First-principles data

Task: estimate the r2SCAN+rVV10 result for the band of the O-H stretch of hydrogen-bonded OH bonded to Si (2 modes per cell) at the reacting site after the step O-H* + MoO2Cl2 → O-MoO2Cl* + HCl on (111) face of silicon with one OH grafted onto each outermost silicon atom (1.2 nm² per periodic cell) (remark: an idealized termination; the product may have lower forms; rough for a hydrogen-bonded group).
Answer: anharmonic wavenumber (Morse estimate) 3362 cm-1

Task: estimate the r2SCAN+rVV10 result for the band of the O-H stretch of hydrogen-bonded OH bonded to Si (one mode per cell) at the reacting site before the step Hf-O-H* + Hf(NMe2)4 → Hf-O-Hf(NMe2)3* + HNMe2 (earlier: HfCl4 binds at O-H and loses Cl as HCl, then H2O replaces the grafted group's Cl with OH, releasing HCl (three times)) on α-cristobalite SiO2(101) with 4.9 single silanols per nm² (1.6 nm² cell) (remark: such values missed their lab check in r2SCAN+rVV10; rough for a hydrogen-bonded group).
Answer: anharmonic wavenumber (Morse estimate) 3090 cm-1

Task: estimate the r2SCAN+rVV10 result for the band of the O-H stretch of hydrogen-bonded OH bonded to two Hf (one mode per cell) at the reacting site before the step O-H* + Ru(EtCp)(dmpd) → O-Ru(EtCp)* + Hdmpd (dmpd = 2,4-dimethylpentadienyl) on hydroxylated monoclinic HfO2(-111) slab carrying 2.3 bridging and 2.3 terminal OH groups per square nanometer (1.3 nm² per periodic cell) (remark: such values missed their lab check in r2SCAN+rVV10; rough for a hydrogen-bonded group).
Answer: anharmonic wavenumber (Morse estimate) 2813 cm-1

Task: estimate the r2SCAN+rVV10 result for the band of the O-H stretch of weakly hydrogen-bonded OH bonded to two Al (one mode per cell) at the reacting site before the step O-MoCl4* + H2O → O-MoCl3(OH)* + HCl (earlier: MoCl5 binds at O-H and loses Cl as HCl) on hydroxylated α-Al2O3(0001), with 15.3 bridging OH per nm² (1.4 nm² cell) (remark: such values missed their lab check in r2SCAN+rVV10; rough for a hydrogen-bonded group).
Answer: anharmonic wavenumber (Morse estimate) 3519 cm-1